{"formula": "normal spinel Al2MgO4", "case": "(100) surface plane, different surface termination", "xc": "r²SCAN+rVV10", "surface energy [J/m2]": 1.87, "lab value": "Al2MgO4 (spinel, Fd-3m): mean surface energy = 1.8 J/m² (surface enthalpy, derived indirectly, oxide melt solution calorimetry)"}
{"formula": "BeCuO2", "sg": "P42/mmc, tetragonal", "case": "(102) surface plane", "xc": "r²SCAN+U", "surface energy [J/m2]": 1.40}
{"formula": "In2Ge2O7", "sg": "Fd-3m, cubic", "case": "(110) surface plane", "xc": "r²SCAN+rVV10", "remark": "may be polar", "surface energy [J/m2]": 1.90}
{"formula": "AlGaSmLaO6", "sg": "Pc, monoclinic", "case": "(012) surface plane", "xc": "r²SCAN", "surface energy [J/m2]": 1.49}